{"formula": "EtSH adsorbed on bare Co(0001)", "case": "coverage 1.19 per nm², intact", "xc": "rev-vdW-DF2", "remark": "at best metastable, as a reacted form is lower in r2SCAN+rVV10", "shortest interfacial S-Co bond, adsorbate S to substrate Co [Å]": 2.19}
{"formula": "thiophene adsorbed on bare CoSi2(111), ending in a Si-Co-Si trilayer", "case": "associative (non-dissociative) adsorption at 0.91 nm⁻²", "xc": "rev-vdW-DF2", "shortest interfacial S-Co bond, adsorbate S to substrate Co [Å]": 2.25}